Calculated properties

| formula | space group | theory | volume [Å³/atom] |
|---|---|---|---|
| tetragonal Ru2MnSi | P4/mmm | r2SCAN meta-GGA | 13 |
| TaAl2 | Pnma | r2SCAN meta-GGA | 16 |
| orthorhombic PdAg5 | Cmmm | r2SCAN meta-GGA | 17 |
| cubic TiTaNbIr | F-43m | r2SCAN meta-GGA | 16 |
| cubic ZnMo2O4 | Fd-3m | r²SCAN+U | 12 |
| tetragonal Sr2Pd4InAs3 | P-4m2 | r2SCAN meta-GGA | 21 |
| monoclinic MgV6O15 | Cm | r²SCAN+U | 12 |
| vacancy-ordered double perovskite Cs2PdBr6 | Fm-3m | r²SCAN+rVV10 | 33 |